Within r2SCAN with HSE06 band edges, a sulfur-on-indium antisite in CaIn2S4 (calcium indium sulfide) (space group Cccm) (remark: further charges may be stable) is found to have a trap level Et − Ev (0/−1) of 1.26 eV and a trap depth Ec − Et (0/−1) of 1.85 eV.